Calculated properties

crystal; symmetry; system; theory; remark; result
rhombohedral HgGe2S2; R-3m; -; PBEsol; -; "G_H 13.02 GPa; modulus of elasticity (Hill average) 33.46 GPa; elastic tensor component C11 90.00 GPa; elastic tensor component C12 29.42 GPa; elastic tensor component C13 8.45 GPa; elastic tensor component C33 21.97 GPa"
monoclinic MgCdSeTe; Cc; Va_Cd^{×}, periodic cell with 32 atoms; HSE06; -; "computed max. energy gap near E_F 2.042 eV; computed highest occupied to lowest unoccupied eigenvalue gap 2.042 eV"
tetragonal Ti2VIr3; P4/mmm; -; BEEF-vdW; -; DOS near E_F (about ±0.2 eV) 1.160 states/eV per atom
Sc3InGaN5; Imm2; (010) surface, 4.5 Å film; r2SCAN; -; specific surface energy 1.05 J m⁻²
rhombohedral Ba2Pd6CuP; R-3m; (10-10) surface plane, 7.8-Å-thick slab; HISS; -; workfunction 3.54 eV
monoclinic MgHgPbGeAs4; C2; -; PBEsol; -; excess enthalpy over a mechanical mixture of I-4 MgHgPb2As4 and I-4 MgHgGe2As4 3.067 meV atom⁻¹
wurtzite-stannite MgCu2SiS4; -; Nb_Cu, 1 out of 8; r2SCAN; -; "net spin magnetisation per cell 4 μB; maximum site-projected spin moment 1.945 μB"
rhombohedral Sc6TaO12; R-3; (10-11) surface plane, 11.8-Å-thick slab; PBEsol; doubtful: the cells may differ in a second way, such as a distortion that only some of them made, so their differences needn't come from the stated change; specific surface energy 1.24 J m⁻²
rhombohedral CsInBr3; R-3; Cd_In (site 1 of 2), 1 out of 6; r2SCAN+D3(BJ)-ATM; -; energy of substitution 0.07 eV
RbO2F2; C2/m; (100) surface, 10.0 Å film; HSE06; doubtful: it includes the strain energy of another functional's geometry; specific surface energy 0.07 J m⁻²
tetragonal Ta2Nb5; I4/mmm; -; PBEsol; -; average volume per atom 17.6 Å³ per atom
monoclinic HfTi5C3; C2/m; Va_C^{×} (site 2 of 4), periodic cell with 36 atoms; PBEsol; -; DOS near E_F (about ±0.4 eV) 0.771 states/eV per atom